DFT results

Formula  Space group  Case  Method  Remark  Result
Cd2Zn3S2Te3  R3m  -  HSE06  -  a-axis length 7.387 Å; b-axis length 4.265 Å; unit-cell parameter c 17.67 Å
In5N2As3  Cm  Si substituting for N, 1 in 6  r²SCAN  -  a-axis length 6.910 Å; b-axis length 20.60 Å; unit-cell parameter c 4.003 Å; mean dopant-site bond length (CN = 4) 2.554 Å; volumetric strain based on volume per atom 3.982 %
Ti4Fe  I4/m, No. 87  -  r²SCAN  -  a-axis length 7.148 Å; unit-cell parameter c 2.999 Å; calculated density 5.360 g/cm^3; mean distance to the closest neighbouring atom 2.551 Å; separation of the closest pair of atoms 2.551 Å
Ba2SrRuO6  I4/m, No. 87  -  r²SCAN  not the ground state  a-axis length 5.977 Å; unit-cell parameter c 8.686 Å
MgGa2SnAs4  I-42m  -  r²SCAN  -  a-axis length 5.848 Å; unit-cell parameter c 11.75 Å
AgCu2PS4  Pmn2_1, No. 31  Cu-site Pd (Pd_{Cu}), 1-in-8 replacement  r²SCAN  -  a-axis length 7.611 Å; b-axis length 6.282 Å; unit-cell parameter c 6.236 Å; mean dopant-site bond length (CN = 4) 2.395 Å; volumetric strain based on volume per atom 0.932 %
In2BiSbTe4  P2/m  Se substituting for Te (next to 2 Bi, 3 In and 1 Sb), 1 in 16  r²SCAN  doubtful: the cells may differ in a second way, such as a distortion that only some of them made, so their differences needn't come from the stated change  a-axis length 7.857 Å; b-axis length 4.495 Å; unit-cell parameter c 7.876 Å; mean dopant-site bond length (CN = 6) 3.128 Å; volumetric strain based on volume per atom -0.580 %
SrCa2WN4  Pmn21  -  r²SCAN  -  a-axis length 7.799 Å; b-axis length 6.479 Å; unit-cell parameter c 5.545 Å
Zr5P2Se4  C2/m, No. 12  -  r2SCAN+D3(BJ)  -  a-axis length 6.381 Å; b-axis length 3.684 Å; unit-cell parameter c 19.45 Å
KSe  P-62m  Cs substituting for K (site 1 of 2), 1 in 18  r²SCAN  -  a-axis length 8.996 Å; unit-cell parameter c 6.056 Å; mean dopant-site bond length (CN = 6) 3.491 Å; volumetric strain based on volume per atom 1.726 %
MgCd3S3Se  P1, No. 1  Cd-site Cu (Cu_{Cd}) (next to 3 S and 1 Se), 1-in-12 replacement  HSE06  -  a-axis length 4.172 Å; b-axis length 7.086 Å; unit-cell parameter c 7.224 Å; mean dopant-site bond length (CN = 4) 2.360 Å; volumetric strain based on volume per atom -2.018 %
Fe5Pt  R-3m, No. 166  -  r²SCAN  not the ground state  a-axis length 3.991 Å; unit-cell parameter c 19.95 Å; calculated density 8.583 g/cm^3; mean distance to the closest neighbouring atom 2.388 Å; separation of the closest pair of atoms 2.323 Å
8H-SiC  -  Si-site Nb (Nb_{Si}) (site 2 of 4), 4.17% Nb substitution  r²SCAN  -  a-axis length 3.093 Å; unit-cell parameter c 20.27 Å; mean dopant-site bond length (CN = 4) 2.049 Å; volumetric strain based on volume per atom 1.634 %
Sn2SiGe3  P1, No. 1  -  r²SCAN  -  a-axis length 4.194 Å; b-axis length 7.279 Å; unit-cell parameter c 11.07 Å
TiCuAl4  I4/mmm, No. 139  Cu-site Li (Li_{Cu}), 1-in-4 replacement  PBEsol  -  a-axis length 6.310 Å; unit-cell parameter c 5.557 Å; mean dopant-site bond length (CN = 10) 2.695 Å; volumetric strain based on volume per atom 1.124 %
Ca2MgNi2  C2/m, No. 12  Mg-site Cu (Cu_{Mg}), 1-in-7 replacement  PBEsol  -  a-axis length 6.888 Å; b-axis length 8.691 Å; unit-cell parameter c 4.157 Å; mean dopant-site bond length (CN = 4) 2.468 Å; volumetric strain based on volume per atom -1.910 %